Computed values

formula  space group  functional  range-separation parameter μ [Å⁻¹]
sodium lithium beryllium oxide (NaLiBe<sub>3</sub>O<sub>4</sub>)  P-1, No. 2  a fit to the RPA's screening (on r²SCAN's bands)  1.45
potassium gold sulfide (KAu<sub>3</sub>S<sub>2</sub>)  P-3m1, No. 164  a fit to the RPA's screening (on r²SCAN's bands)  1.20
thallium indium sulfide (Tl<sub>3</sub>In<sub>5</sub>S<sub>8</sub>)  Cc, No. 9  a fit to the RPA's screening (on r²SCAN's bands)  1.17
ordered InAs<sub>0.25</sub>P<sub>0.75</sub>  I-42m, No. 121  a fit to the RPA's screening (on r²SCAN's bands)  1.18
scandium indium aluminum oxide (ScInAl<sub>2</sub>O<sub>6</sub>)  P2<sub>1</sub>/m, No. 11  a fit to the RPA's screening (on r²SCAN's bands)  1.49
CaMgTe2  R-3m  a fit to the RPA's screening (on r²SCAN's bands)  1.18
Li2Sr3CaY2Mg10N12  C2/m  a fit to the RPA's screening (on r²SCAN's bands)  1.31
lithium carbide (Li<sub>2</sub>C<sub>2</sub>)  Immm, No. 71  a fit to the RPA's screening (on r²SCAN's bands)  1.27
vanadium tungsten molybdenum oxide (V<sub>2</sub>W<sub>8</sub>Mo<sub>2</sub>O<sub>35</sub>)  P-1, No. 2  a fit to the RPA's screening (on r²SCAN's bands)  1.28
wurtzite CdTe  P63mc  a fit to the RPA's screening (on r²SCAN's bands)  1.13
Li<sub>3</sub>Al<sub>3</sub>SbAsTe<sub>2</sub>Br<sub>2</sub>  Pmm2, No. 25  a fit to the RPA's screening (on r²SCAN's bands)  1.12
CaTeO<sub>4</sub>  P2/c, No. 13  a fit to the RPA's screening (on r²SCAN's bands)  1.41
sodium zinc sulfide (Na<sub>4</sub>Zn<sub>3</sub>S<sub>5</sub>)  Pnma, No. 62  a fit to the RPA's screening (on r²SCAN's bands)  1.21
ordered OsGe<sub>0.25</sub>Si<sub>0.75</sub>  R3, No. 146  a fit to the RPA's screening (on r²SCAN's bands)  1.51
HgCdBe2Te4  I-4  a fit to the RPA's screening (on r²SCAN's bands)  1.18
Rb<sub>3</sub>NbTeS<sub>3</sub>  F-43m, No. 216  a fit to the RPA's screening (on r²SCAN's bands)  1.16
Si<sub>20</sub>S<sub>39</sub>  P1, No. 1  a fit to the RPA's screening (on r²SCAN's bands)  1.25
LiDyO2  P21/c  a fit to the RPA's screening (on r²SCAN's bands)  1.33
aluminum tantalum nitride (AlTaN<sub>2</sub>)  P6<sub>3</sub>mc, No. 186  a fit to the RPA's screening (on r²SCAN's bands)  1.44
Zn<sub>2</sub>Sn<sub>2</sub>SbP<sub>3</sub>  C2, No. 5  a fit to the RPA's screening (on r²SCAN's bands)  1.20
barium lutetium hafnium sulfide (BaLu<sub>2</sub>Hf<sub>4</sub>S<sub>12</sub>)  P-1, No. 2  a fit to the RPA's screening (on r²SCAN's bands)  1.26
BaCaNI  R3m, No. 160  a fit to the RPA's screening (on r²SCAN's bands)  1.24
RbCdBrCl<sub>2</sub>  P4/mbm, No. 127  a fit to the RPA's screening (on r²SCAN's bands)  1.24
Tl2CS3  C2/c  a fit to the RPA's screening (on r²SCAN's bands)  1.21
CsBa<sub>2</sub>Sr<sub>2</sub>Ca<sub>2</sub>H<sub>5</sub>S<sub>4</sub>  I4/mmm, No. 139  a fit to the RPA's screening (on r²SCAN's bands)  1.22
ZnGa<sub>3</sub>ON<sub>3</sub>  P1, No. 1  a fit to the RPA's screening (on r²SCAN's bands)  1.40
ZnIn<sub>2</sub>GeN<sub>4</sub>  Pmn2<sub>1</sub>, No. 31  a fit to the RPA's screening (on r²SCAN's bands)  1.36
CuBeGePN4  I-4  a fit to the RPA's screening (on r²SCAN's bands)  1.48
GaSn<sub>3</sub>I<sub>5</sub>Cl<sub>4</sub>  P-3, No. 147  a fit to the RPA's screening (on r²SCAN's bands)  1.13
ScSeCl  Pmmn, No. 59  a fit to the RPA's screening (on r²SCAN's bands)  1.24
gallium sulfide (Ga<sub>2</sub>S<sub>3</sub>)  Imm2, No. 44  a fit to the RPA's screening (on r²SCAN's bands)  1.25
lanthanum tungsten boride (LaWB<sub>4</sub>)  Pbam, No. 55  a fit to the RPA's screening (on r²SCAN's bands)  1.46